Formula  Symmetry  Theory  Result
ZnPb₄Se₅  I4/mmm  PET-OMat-S (machine-learned potential)  elastic constant C44 4.89 GPa; Poisson's ratio (Hill average) 0.260
Ni3Os  I4/mmm  SevenNet-l3i5 (machine-learned potential)  elastic constant C44 144.6 GPa; Poisson's ratio (Hill average) 0.360; longitudinal speed of sound in a polycrystal 5.984 km/s; transverse speed of sound in a polycrystal 2.798 km/s; elastic Debye temperature 413.6 K